At the B2GP-PLYP-D3(BJ)//ωB97X-D3(BJ) level, the gas-phase dissociative ionization e⁻ + BMeCl → BMe⁺ + Cl + 2 e⁻ (remark: not checked against measurements) shows a thermochemical threshold energy at 0 K of 12.73 eV.